Simulation summary

We ran optB88-vdW//rev-vdW-DF2 on Ru(C₂H₄)* → Ru* + C₂H₄* on the Ru(0001) surface (remark: this method puts whole depositions too far uphill) and found that its ΔE_rxn (species adsorbed separately) is -0.02 eV.

When the reaction MoOCl4 → MoOCl3* + Cl* at a full inhibitor layer of aniline (bound by aniline → C6H6N* + ½ H2; 2.6 per nm²) on clean Mo(110) (1.54 nm² cell) is calculated with optB88-vdW//r2SCAN+rVV10 (remark: not checked against measurements; the inhibitors move aside, over an unknown barrier), the reaction energy from the separated reactants to the adsorbed products is -1.63 eV.